Simulation summary

Fm-3m BaF2(110) on I-42d AgAlTe2(110)
functional: r²SCAN+rVV10 with HSE06 band edges
VBO (film relative to the substrate): -4.44 eV
CBO (film relative to the substrate): 2.43 eV

IrO$_{2}$(110) [P4$_{2}$/mnm]/Li$_{2}$Te(110) [Fm$\bar{3}$m]
functional: r²SCAN+rVV10
minimum interfacial distance: 1.91 Å
interface dipole potential: 1.03 eV